* triclinic Au2Al2SeS3 (space group P1, triclinic): r2SCAN average electron effective mass 0.29 m_e
* tetragonal Rb2HgSe2 (space group I4/mmm, tetragonal): r2SCAN average electron effective mass 0.42 m_e